hydroxylated monoclinic ZrO2(-111), with 4.5 bridging OH per nm², band of the Zr-O stretch of O bonded to Hf and Zr (mixed with the antisymmetric Zr-O stretch of O bonded to Hf and three Zr; one mode per cell) at the reacting site after the step O-HfCl3* + H2O → O-HfCl2(OH)* + HCl (earlier: HfCl4 binds at O-H and loses Cl as HCl), 1.3 nm² cell / rev-vdW-DF2 (remark: not checked against measurements; the product may have lower forms; less sure, as it couples to atoms that were held) / IR intensity per cell with the field normal to the surface 13 km/mol
ZnF2(110) with one added ZnF2 unit, ligand transfer F* + SiCl4 → Cl* + SiFCl3, which hands Cl to the added Zn atom (originally bonded to 5 F), 1.65 nm² cell / rev-vdW-DF2//r2SCAN+rVV10 (remark: r2SCAN+rVV10 missed its lab check on barriers; a barrierless path may exist) / activation barrier relative to the adsorbed state 0.11 eV / E_TS relative to the separated reactants -0.48 eV / E_TS − E_products(ads) 0.81 eV
alpha-Al2O3 [R-3c], C on O's site next to La on Al's site, charge -1, spin 1/2, about C1 symmetry, nucleus: Al with 5 O at 1.88 to 2.06 Å and 1 C at 1.89 Å, 1.89 Å from the atom with the most spin / HSE06 (remark: the isotropic part lacks core polarization) / smallest-magnitude principal value of the ²⁷Al hyperfine tensor -35.4 MHz / principal ²⁷Al hyperfine coupling of second-largest magnitude -40.8 MHz / largest-magnitude principal value of the ²⁷Al hyperfine tensor -41.1 MHz
reactant complex (RC) of the protolysis Zr(OH)3Cl(g) + H2O(g) → Zr(OH)4(g) + HCl(g), singlet state / ωB97X-D3(BJ) / d(H–Cl) for the bond formed by the reaction 2.66 angstrom / H–Cl Mayer BO (bond made in the reaction) 0.02
Nb_Ti in Al3Ti(110) (Al-terminated, site depth 1.3 Å) / rev-vdW-DF2 (remark: this method missed its lab check on pure metals) / ΔE_sub (Nb from Nb(s), Ti to Ti(s)) -0.08 eV / E_seg (vs. equivalent site 4.0 Å deep, negative when this site is preferred) -0.02 eV
V_O + 2H defect close to the interface of SiO2 on the polar faces of Al0.25Ga0.75N, Al0.25Ga0.75N(0001) metal face/a-SiO2 interface 1, 1.0 Å into the SiO2 / HSE06 (remark: one site in one model) / net spin moment, q = +1 1 Bohr magnetons / maximum on-site spin moment from Hirshfeld partitioning, on Ga, charge state +1 0.33 Bohr magnetons
solid Os(C11H17)(C7H5F6) (C11H17 has SMILES CCc1c(C)c(C)[c-](C)c1C, C7H5F6 has SMILES C=C(C=C([CH2-])C(F)(F)F)C(F)(F)F), molecular crystal, space group P21, 2 formula units per primitive cell, hypothetical packing copied from the Ru analogue / rev-vdW-DF2 / mean Os-C bond length 2.206 angstrom / closest approach of carbon and hydrogen atoms in different molecules 2.64 angstrom / shortest H···H contact between neighboring molecules 2.30 angstrom / shortest C···C contact between neighboring molecules 3.50 angstrom
Cl elimination from adsorbed SiHCl3 to adsorbed SiHCl2 on Si-terminated NiSi2(111) already carrying 8.7 Cl/nm², periodic surface cell of 1.15 square nanometres / rev-vdW-DF2 (remark: the barrier may be too high, as the path starts above the reactants' lowest state; the surface itself rearranges; the layer rearranges into a higher form than its reference, and a lower one may exist) / Si-Cl bond length in the transition state (breaking bond) 2.35 angstrom / modulus of the imaginary harmonic frequency of the transition structure on a rigid slab 113 1/cm / net charge on the adsorbate at the saddle point (Bader partitioning) -0.23 e / E_ZPE(TS) − E_ZPE(IS) -0.03 eV
Al occupying Ru sites at the coincidence-lattice interface of RuAl(110) against N-terminated TiN(111), most open Ru lattice site, one antisite per 1.64 nm² of interface, 13:21 surface-cell coincidence, 11.3° rotation between lattices, TiN strain 1.7% / -1.2% / r2SCAN (remark: not checked against measurements; an idealized interface, with no sites tried inside the TiN) / impurity segregation energy with respect to a substitutional lattice site in bulk RuAl (negative if bound) -0.10 eV
diamond-cubic Ge [Fd-3m], S on Ge's site next to S on Ge's site, at the measured lattice, charge +2, atom: Ge with 1 S at 2.39 Å and 3 Ge at 2.43 to 2.47 Å, 2.4 Å from the defect / r2SCAN ΔSCF (remark: such values missed their lab check; one k-point can split like atoms by about 0.3 eV) / Ge 2p binding energy shift with respect to the pristine bulk 0.92 eV / initial-state contribution to the Ge 2p core-level shift relative to the perfect crystal 0.87 eV / final-state contribution to the Ge 2p core-level shift relative to the perfect crystal 0.05 eV
a-In–Ga–Zn–O with cation ratio In:Ga:Zn = 1:3:2, O atom (bonded to 1 Ga and 3 Zn; to 1 Ga and 2 Zn without the defect; 2.89 Å from the defect) at an O vacancy (charge 0; the missing O was bonded to 1 In, 2 Ga and 1 Zn; nearest metals In at 1.6 Å, Ga at 2.0 Å, Zn at 2.1 Å, Ga at 2.2 Å and Zn at 3.6 Å) / HSE06 on r2SCAN geometries (remark: such values missed their lab check; a learned potential made the glass; the sign means little, as η is near 1) / ¹⁷O quadrupolar coupling constant C_Q 4.00 MHz
reaction AlH3(N(CH3)3)* → AlH3* + N(CH3)3* on Al/Rh-terminated RhAl(110) precovered with 3.0 CH2CHCH2 per nm², periodic surface cell of 1.01 square nanometres / r2SCAN+rVV10//rev-vdW-DF2 (remark: the same calculation in rev-vdW-DF2 missed its lab check on clean surfaces' barriers; only an estimate, as no saddle converged) / forward activation barrier from the adsorbed reactant 0.82 eV / saddle-point energy with respect to the gaseous reactant -1.94 eV / ΔΔE_TS (covered − clean, each vs. gas phase) 0.70 eV
gas-phase dissociative ionization e⁻ + MgCp(OSiMe3) → Mg(OSiMe3)⁺ (rearranged) + Cp + 2 e⁻ / PBE0-D3(BJ)//ωB97X-D3(BJ) (remark: not checked against measurements) / 0 K thermochemical limit for the reaction 10.51 eV
a-Ga2O3, Ga atom (neighbours O at 1.83, 1.83 and 1.94 Å; H at 1.58 Å; nearest metal Ga at 3.05 Å; 1.58 Å from the defect) at an O vacancy holding one H (charge +1; as H on metal; the missing O was bonded to 3 Ga; nearest metals Ga at 1.9 Å, Ga at 2.2 Å, Ga at 2.6 Å, Ga at 2.7 Å and Ga at 2.9 Å) / LAK on r2SCAN geometries (remark: such values missed their lab check; a learned potential made the glass; the sign means little, as η is near 1) / C_Q(⁷¹Ga) -26.5 MHz / EFG tensor asymmetry 0.91
monoclinic HfO2 [P21/c], W on Hf's site next to a vacancy of Hf, charge -3, spin 1/2, about C1 symmetry, nucleus: O with 3 Hf at 2.08 to 2.27 Å and 1 W at 2.31 Å, 2.31 Å from the atom with the most spin / HSE06 / ¹⁷O principal hyperfine coupling constant (smallest in magnitude) 0.22 MHz / ¹⁷O principal hyperfine coupling constant (middle by magnitude) -1.33 MHz / principal component of A(¹⁷O) with the largest absolute value -9.80 MHz / core contribution to the ¹⁷O Fermi contact term 1.17 MHz
*CHCCHCHO → *CHCHCCH + *O over Pt(111) / optB88-vdW//rev-vdW-DF2 (remark: the same calculation in rev-vdW-DF2 missed its lab check) / forward activation barrier from the adsorbed reactant 1.60 eV
rupture of the silicon–oxygen bond of the low-k organosilicate model compound Si(CH3)F2-OSiH3 by the HF2⁻ anion in an aqueous medium, plus 3 explicit H2O, etchant conc. 1 M, proceeding associatively / ωB97M-V/SMD//B3LYP-D4 (remark: this method missed its lab check; the vibrations don't confirm a saddle) / electronic energy change from the isolated reactants to transition state 2 (hydrogen transfer) -22.3 kJ mol⁻¹ / ΔE_el of the Si–O bond-breaking transition state TS3 vs. separated reactants -14.4 kJ mol⁻¹
pristine Ir(111), C atom (bonded to 3 H and C; C-C 1.49 Å; one of 4 alike) of intact adsorbed Ir(acac)3, surface coverage 0.63 nm⁻² / r2SCAN+rVV10 / smallest bonded C–H distance 1.09 angstrom / largest bond length d(C–H) 1.10 angstrom / Δz above the uppermost heavy atom of the adsorbate-free surface 3.6 angstrom
clean wurtzite ZnO(10-10), surface O atom (bonded to 3 Zn, and to Si of the adsorbate; 0.2 Å above the adsorbate-free surface's top heavy atom) beside reacted SiMe3Cl (split into C3H9Si (on O) and Cl (on Zn)), surface coverage 0.75 nm⁻² / r2SCAN on r2SCAN+rVV10 geometries (remark: other products may be lower) / ground-state q_Bader(O) -1.47 e / final-state Bader charge of O, including the core-hole charge -0.91 e
β-Si3N4(0001) with surface densities of 6.0 nm⁻² for NH2 and 6.0 nm⁻² for NH, band of the antisymmetric N-H stretch of weakly hydrogen-bonded NH2 bonded to Si (one mode per cell) at the reacting site after the step N-HfCl3* + N2H4 → N-HfCl2(NHNH2)* + HCl (earlier: HfCl4 binds at N-H and loses Cl as HCl), slab model with a cell area of 1.5 nm² / PBEsol (remark: such values missed their lab check in r2SCAN+rVV10; the product may have lower forms) / harmonic vibrational frequency 3482 1/cm
surface reaction RuCl2(CO)3_ads → RuCl(CO)3_ads + Cl_ads on Ru(0001) with 3.9 × 10¹⁴ cm⁻² of preadsorbed CH3, periodic surface cell of 1.02 square nanometres / optB88-vdW//rev-vdW-DF2 (remark: the same calculation in rev-vdW-DF2 missed its lab check on clean surfaces' barriers) / saddle-point energy with respect to the gaseous reactant -4.38 eV / ΔΔE_TS (covered − clean, each vs. gas phase) 0.34 eV
(2×1)-O on Mo(110), 0.5 ML, threefold hollow adsorption, band of the scissor of NH2 bonded to Mo and N (one mode per cell) at the reacting site after the step N2H4 → NHNH2* + H* (N2H4 dissociates at a bond to H), slab model with a cell area of 1.1 nm² / r2SCAN+rVV10 (remark: not checked against measurements; the product may have lower forms) / IR intensity per cell with the field normal to the surface 18 km/mol
diffusion of the interstitial H along the (131) twin boundary in C54 TiSi2, conventional cell with a the shortest and c the longest edge / RPBE (remark: not checked against measurements) / point-defect segregation energy from bulk TiSi2 (negative if exothermic) -0.28 eV
cleavage of the Si–C bond in Si(OH)F2-CH3, a molecular model of low-k organosilicate glass, by aqueous HF + H3O⁺, associative route in 1 M pre-associated etchant with 3 extra explicit solvent waters / ωB97M-V/SMD//B3LYP-D4 (remark: this method missed its lab check) / relative electronic energy of the pre-reactive complex (separated reactants set to zero) -31.9 kJ mol⁻¹ / electronic energy ΔE of transition state 1 (hydrogen transfer and Si–F bond formation) referenced to the free reactants -11.0 kJ mol⁻¹ / electronic energy of the intermediate adduct with respect to the isolated reactants -28.2 kJ mol⁻¹ / electronic energy of the second transition state relative to the separated reactants (Si-O forms, Si-C breaks and H transfer) 83.6 kJ/mol / electronic energy ΔE of the product complex referenced to the free reactants -112.5 kJ mol⁻¹
one additional Ge atom in an sp²-bonded amorphous BN network, q = 0 e, averaged over the simulation cells / r2SCAN (remark: the glass is a bond-switching model) / q_Bader(Ge) at the migration saddle 1.07 e / net spin moment at the migration saddle point 0.0 Bohr magnetons / nearest-neighbor distance of Ge at the transition state of migration 2.05 angstrom / E_strain of the glass (transition state of migration) 1.80 eV
a single Os adatom on bare GaN(10-10) / r2SCAN+rVV10 (remark: functionals disagree on its spin) / closest N separation at the diffusion saddle point (lowest-barrier hop) 1.83 angstrom / Δz from the clean surface's topmost atom, at the saddle point of the hop with the lowest activation energy 1.55 angstrom / Bader charge in the transition state (TS) of the easiest hop 0.28 e / unsigned Hirshfeld spin moment of the adatom in the transition state for the easiest hop 2.76 Bohr magnetons
amorphous In-Ga-Zn oxide (In:Ga:Zn = 1:4:1), Zn atom (bonded to 5 O; 2.56 Å from the defect) at an O vacancy holding two H (charge +2; as one H on metal and a hydroxyl; the missing O was bonded to 3 Ga and 1 Zn; nearest metals Ga at 1.8 Å, Ga at 2.0 Å, Ga at 2.4 Å, Zn at 2.7 Å and Ga at 3.5 Å) / HSE06 on r2SCAN geometries (remark: such values missed their lab check; a learned potential made the glass; the sign means little, as η is near 1) / C_Q(⁶⁷Zn) -20.5 MHz
a-In–Ga–Zn–O with cation ratio In:Ga:Zn = 10:1:1, O atom (bonded to 4 In; 2.81 Å from the defect) at an O vacancy (charge +2; the missing O was bonded to 2 In and 1 Ga; nearest metals Ga at 2.1 Å, In at 2.4 Å, In at 2.4 Å, Zn at 2.9 Å and In at 3.5 Å) / r2SCAN (remark: such values missed their lab check; a learned potential made the glass) / ¹⁷O quadrupolar coupling constant C_Q -1.21 MHz / EFG tensor asymmetry 0.29
substitutional zinc (Zn_Al) near the interface in an amorphous Al2O3-on-InGa3Zn2O8 stack, both layers amorphous, 1.5 Å into the amorphous Al2O3 from interface 1, at a site bonded to 4 O, Fermi level at the VBM of amorphous InGa3Zn2O8, against hcp Zn and fcc Al / HSE06 (remark: one site in one model; a hybrid's energy for a metal is a doubtful reference; not checked against measurements) / defect formation energy E_f for q = 0 5.77 eV / defect formation energy E_f for q = -1 6.50 eV
single Ar atom on free-standing single-layer 1H-WSe2 with a monovacancy in the upper Se plane / RPBE-D3(0) on r2SCAN+rVV10 geometries (remark: r2SCAN+rVV10 missed its lab check on the few such cases measured; new bonds form within the sheet; an electronic state is unsure) / energy at the in-pore minimum relative to the free gas 2.89 eV
sandwich of non-crystalline SiO2 between TiN(001) slabs (oxygen content raised by 1.7 atoms per nm²), Ti atom (bonded to 5 N at 2.06 to 2.15 Å and 1 O at 2.12 Å; bonded to the added O; 2.2 Å into the electrode from the electrode's outer plane) at O on N's site (in the electrode's outer plane) in a stack / LAK ΔSCF on r2SCAN geometries (remark: atoms' shifts narrowly missed their lab check; one small model of the interface) / Ti 2p3/2 CEBE (zero at E_F, scale calibrated to one measured line) 455.15 eV / Ti 2p XPS chemical shift from the mean line of the electrode interior in the defect-free stack 0.18 eV
4H-SiC [P6_3mc, hexagonal], silver-on-silicon substitution, 4H, Si(h) site, charge state -1, 2 unpaired electrons / PBEsol (remark: rough, as its electronic state depends on the k-points) / interatomic separation r(Ag-C) for the 2 C atoms closest to Ag 2.11 angstrom / d(Ag–C) for the 3rd–4th nearest C atoms 2.13 angstrom